- GaN (gallium nitride), Ga vacancy defect complexed with a S substitutional on N (VGa–SN), most favourable atomic arrangement for each defect charge: DD-r²SCAN (remark: not checked against measurements) acceptor level (0/-) above E<sub>v</sub> 1.82 eV, pressure coefficient of ε(0/-1) − E<sub>V</sub> -1 meV/GPa, linear pressure coefficient of E<sub>CBM</sub> − ε(0/-1) 39 meV/GPa
- sinoite (Si<sub>2</sub>N<sub>2</sub>O), F substitutional on O (FO), N↑ − N↓ equivalent to 1 μB at q = 0 and 0 μB at q = -1, higher-lying local minimum at q = -1: HSE06 (remark: one charge is never the lowest (negative U)) acceptor level (0/-) above E<sub>v</sub> 4.57 eV, acceptor level (0/-) below E<sub>c</sub> 2.02 eV
- ordered Mg<sub>0.75</sub>Cd<sub>0.25</sub>Te in P-43m, P substitutional on Cd (PCd), atomically ordered alloy: r²SCAN+rVV10 with HSE06 band edges (remark: spin-orbit coupling matters here, and is left out; the host's gap may be too narrow) double acceptor level (-/2-) above E<sub>v</sub> 2.12 eV, double acceptor level (-/2-) below E<sub>c</sub> 0.63 eV
- ordered GeSe<sub>0.25</sub>S<sub>0.75</sub> in P-1, Zr substitutional on Ge (ZrGe), ordered alloy, Wyckoff position 2i with 2 S and 1 Se neighbors at an average distance of 2.48 Å: HSE06 (remark: less sure for a partly filled d or f shell) double donor level (2+/+) above E<sub>v</sub> 0.62 eV, double donor level (2+/+) below E<sub>c</sub> 1.01 eV, donor level (+/0) above E<sub>v</sub> 1.34 eV, donor level (+/0) below E<sub>c</sub> 0.29 eV
- yttrium aluminum garnet (Y<sub>3</sub>Al<sub>5</sub>O<sub>12</sub>), Br substitutional on O (BrO): HSE06 (remark: a lower state may be missing; a charge may not be stable; the carriers may be the host's own; the host's gap may be too narrow; this method missed its lab check) acceptor level (0/-) above E<sub>v</sub> 5.96 eV, acceptor level (0/-) below E<sub>c</sub> 0.33 eV
- ordered ZnSe<sub>0.25</sub>S<sub>0.75</sub> in P-43m, H substitutional on Se (HSe), atomically ordered alloy: DD-RSH-CAM (remark: this method missed its lab check) transition level (+/-) above E<sub>v</sub> 2.75 eV, transition level (+/-) below E<sub>c</sub> 0.96 eV
- Si, substitutional B complexed with substitutional Au (BSi–AuSi), most favourable atomic arrangement for each defect charge: HSE06 (remark: the spin is unsure) donor level (+/0) above E<sub>v</sub> 0.23 eV, pressure coefficient of ε(+1/0) − E<sub>V</sub> -7 meV/GPa, linear pressure coefficient of E<sub>CBM</sub> − ε(+1/0) -11 meV/GPa
- GaAl3P4 in P-43m, interstitial Ni, an ordered alloy: G0W0@r²SCAN + r²SCAN relaxation energies (remark: a lower state may be missing; less sure for a partly filled d or f shell; not converged with the cell's size; not checked against measurements) donor level (+/0) above E<sub>v</sub> 1.00 eV
- interstitial Al in amorphous GeS<sub>2</sub>, averaged over the lowest-energy site in each cell: r2SCAN (remark: not checked against measurements; a learned potential made the glass; the guest binds to a flaw of the glass in some cells; charge or spin leaves the guest in some cells; a charge between them is left out, as it didn't stay on the guest; inside a band) transition level (3+/+) above E<sub>v</sub> -0.60 eV
- S on Sb's site in free-standing monolayer antimonene (buckled honeycomb): r²SCAN+rVV10 (remark: such values missed their lab check) donor level (+/0) above E<sub>v</sub> 0.37 eV, donor level (+/0) below E<sub>c</sub> 1.13 eV, position of the +1/0 defect transition level relative to E<sub>vac</sub> -4.70 eV, acceptor level (0/-) above E<sub>v</sub> 1.31 eV, acceptor level (0/-) below E<sub>c</sub> 0.19 eV, position of the 0/-1 defect transition level relative to E<sub>vac</sub> -3.76 eV
- cubic BAs, Cd substitutional on B (CdB): DD-RSH-CAM (remark: not converged with the cell's size; this method missed its lab check) donor level (+/0) above E<sub>v</sub> 0.18 eV, donor level (+/0) below E<sub>c</sub> 1.61 eV, acceptor level (0/-) above E<sub>v</sub> 0.57 eV, acceptor level (0/-) below E<sub>c</sub> 1.22 eV
- beta-Ga<sub>2</sub>O<sub>3</sub>, Ga vacancy defect complexed with a Zr substitutional on Ga (VGa–ZrGa), most favourable atomic arrangement for each defect charge: HSE06 (remark: its two charges lie on unlike sites or axes; not checked against measurements) transition level (0/2-) above E<sub>v</sub> 1.84 eV, pressure coefficient of ε(0/-2) − E<sub>V</sub> 15 meV/GPa, linear pressure coefficient of E<sub>CBM</sub> − ε(0/-2) 31 meV/GPa
- inverse spinel Zn<sub>2</sub>SnO<sub>4</sub> in P4<sub>1</sub>22, W substitutional on Zn (WZn), 4a site, CN = 6 (O), d<sub>avg</sub> = 2.13 Å: G0W0@r²SCAN + r²SCAN relaxation energies (remark: a lower state may be missing; spin-orbit coupling matters here, and is left out; less sure for a partly filled d or f shell; an unsure finite-size correction; the host's gap may be too narrow; not converged with the cell's size; not checked against measurements) transition level (4+/3+) above E<sub>v</sub> 1.56 eV
- rutile SnO<sub>2</sub>, Cr substitutional on Sn (CrSn), net magnetization 1 μB (q = +1), 2 μB (q = 0): HISS (remark: the spin is unsure; this method missed its lab check) donor level (+/0) above E<sub>v</sub> 0.44 eV, donor level (+/0) below E<sub>c</sub> 3.61 eV
- zinc-blende GaAs in F-43m, B on Ga's site next to Ga on As's site, in its lowest form at each charge: r2SCAN (remark: the spin is unsure) donor level (+/0) above E<sub>v</sub> 0.04 eV, pressure coefficient of ε(+1/0) − E<sub>V</sub> -10 meV/GPa, linear pressure coefficient of E<sub>CBM</sub> − ε(+1/0) 121 meV/GPa
- baddeleyite (ZrO<sub>2</sub>), Zn substitutional on Zr (ZnZr), net magnetization 1 μB (q = -1), 0 μB (q = -2): DD-r²SCAN (remark: one charge is never the lowest (negative U)) double acceptor level (-/2-) above E<sub>v</sub> 1.46 eV, double acceptor level (-/2-) below E<sub>c</sub> 4.55 eV
- beta-Si3N4 in P63/m, Al on Si's site next to Al on Si's site, in its lowest form at each charge: DD-r²SCAN (remark: the pair may not be bound; its two charges lie on unlike sites or axes; not checked against measurements) double acceptor level (-/2-) above E<sub>v</sub> 2.20 eV, pressure coefficient of ε(-1/-2) − E<sub>V</sub> 0 meV/GPa, linear pressure coefficient of E<sub>CBM</sub> − ε(-1/-2) 14 meV/GPa
- GeAsSe in Pnna, B substitutional on Se (BSe): HSE06 (remark: a charge may not be stable) donor level (+/0) above E<sub>v</sub> 1.19 eV, donor level (+/0) below E<sub>c</sub> 1.10 eV
- corundum (Al<sub>2</sub>O<sub>3</sub>), Ta at an interstitial site (Ta<sub>i</sub>), net magnetization 1 μB (q = +2), 2 μB (q = +1): r2SCAN (remark: one charge is never the lowest (negative U); this method missed its lab check) double donor level (2+/+) above E<sub>v</sub> 4.40 eV, double donor level (2+/+) below E<sub>c</sub> 2.75 eV
- interstitial Sb in phosphosilicate glass, one P to every eight Si, averaged over the lowest-energy site in each cell: PBEsol on r²SCAN geometries (remark: not checked against measurements; the glass is a bond-switching model; this method may prefer other sites) donor level (+/0) above E<sub>v</sub> 2.72 eV, acceptor level (0/-) above E<sub>v</sub> 3.46 eV
- fluorite CaF<sub>2</sub>, Ag at an interstitial site (Ag<sub>i</sub>): G0W0@r²SCAN + r²SCAN relaxation energies (remark: a lower state may be missing; less sure for a partly filled d or f shell; an unsure finite-size correction; the carriers may be the host's own; a charge may not be stable; the host's gap may be too narrow; not converged with the cell's size; not checked against measurements) double donor level (2+/+) above E<sub>v</sub> 2.15 eV
- BiSbTe<sub>3</sub> in P2/m, Al at an interstitial site (Al<sub>i</sub>), atomically ordered alloy: r²SCAN+rVV10 with HSE06 band edges (remark: an unsure finite-size correction; a lower state may be missing; spin-orbit coupling matters here, and is left out; this method missed its lab check) transition level (3+/+) above E<sub>v</sub> 0.32 eV, transition level (3+/+) below E<sub>c</sub> 0.28 eV
- m-HfO<sub>2</sub>, Si substitutional on Hf complexed with a C substitutional on O (SiHf–CO), O sublattice position coordinated by 4 Hf atoms, mean separation 2.20 Å, total spin magnetization 0 μB (charge state 0), 1 μB (charge state -1): HISS (remark: it has rearranged away from the named sites; one charge is never the lowest (negative U); this method missed its lab check) acceptor level (0/-) above E<sub>v</sub> 3.87 eV, acceptor level (0/-) below E<sub>c</sub> 2.70 eV
- an extra Rh atom in amorphous Na2Si2O5, mean over cells' lowest sites: PBEsol on r²SCAN geometries (remark: not checked against measurements; a learned potential made the glass; an electronic state is unsure; inside a band) triple donor level (3+/2+) above E<sub>v</sub> -0.19 eV
- cubic In<sub>2</sub>O<sub>3</sub>, F at an interstitial site complexed with an In vacancy defect (F<sub>i</sub>–v<sub>In</sub>), In sublattice position coordinated by 6 O atoms, mean separation 2.19 Å, total spin magnetization 1 μB (charge state -1), 0 μB (charge state -2): r2SCAN (remark: one charge is never the lowest (negative U); the same atoms are lower as another defect; it has rearranged away from the named sites; this method missed its lab check) double acceptor level (-/2-) above E<sub>v</sub> 0.73 eV, double acceptor level (-/2-) below E<sub>c</sub> 0.93 eV
- O interstitial defect in amorphous InGaZnO<sub>4</sub>, at a site where it rests at charge 0 as a peroxide ion, with O bonded to Ga at 1.94 Å, Ga at 2.32 Å, and O bonded to Ga at 1.89 Å, Zn at 2.27 Å, Zn at 2.36 Å: r2SCAN (remark: a learned potential made the glass; not checked against measurements, and a related check on crystals missed; a single hole may be bound too weakly; one site in one model) double acceptor level (-/2-) above E<sub>v</sub> 0.11 eV
- MgZnSe2 in P-4m2, Cl on Se's site, an ordered alloy: HSE06 + a hydrogenic model with r²SCAN's band mass (remark: the host's gap may be too narrow; this method missed its lab check) donor level (+/0) above E<sub>v</sub> 2.90 eV, donor level (+/0) below E<sub>c</sub> 0.04 eV
- O interstitial in 4:1:1 (In:Ga:Zn) amorphous In-Ga-Zn oxide, where, in charge state 0, a peroxide bond joins an O with 2.15 and 2.37 Å bonds to In and an O with 2.15, 2.28 and 2.38 Å bonds to In: r2SCAN (remark: a learned potential made the glass; not checked against measurements, and a related check on crystals missed; one site in one model; includes a lasting rearrangement of the glass) transition level (0/2-) above E<sub>v</sub> 0.51 eV
- zinc blende AlP in F-43m, Bi substitutional on P (BiP): DD-RSH-CAM (remark: spin-orbit coupling matters here, and is left out) donor level (+/0) above E<sub>v</sub> 0.36 eV, donor level (+/0) below E<sub>c</sub> 2.13 eV
- B1 PbS, Al at an interstitial site (Al<sub>i</sub>): r²SCAN+rVV10 with HSE06 band edges + a hydrogenic model with r²SCAN's band mass (remark: a lower state may be missing; spin-orbit coupling matters here, and is left out; this method missed its lab check) triple donor level (3+/2+) above E<sub>v</sub> 0.80 eV, triple donor level (3+/2+) below E<sub>c</sub> 0.01 eV, double donor level (2+/+) above E<sub>v</sub> 0.80 eV, double donor level (2+/+) below E<sub>c</sub> 0.00 eV, donor level (+/0) above E<sub>v</sub> 0.80 eV, donor level (+/0) below E<sub>c</sub> 0.00 eV
- h-BN in P6<sub>3</sub>/mmc, C substitutional on B (CB), net magnetization 0 μB (q = +1), 1 μB (q = 0): HISS (remark: this method missed its lab check) donor level (+/0) above E<sub>v</sub> 4.04 eV, donor level (+/0) below E<sub>c</sub> 2.22 eV
- zircon-type ZrSiO<sub>4</sub>, Ta at an interstitial site (Ta<sub>i</sub>): HSE06 (remark: a lower state may be missing; spin-orbit coupling matters here, and is left out; less sure for a partly filled d or f shell; the host's gap may be too narrow; this method missed its lab check) triple donor level (3+/2+) above E<sub>v</sub> 3.70 eV, triple donor level (3+/2+) below E<sub>c</sub> 2.75 eV, double donor level (2+/+) above E<sub>v</sub> 4.53 eV, double donor level (2+/+) below E<sub>c</sub> 1.92 eV, donor level (+/0) above E<sub>v</sub> 5.14 eV, donor level (+/0) below E<sub>c</sub> 1.32 eV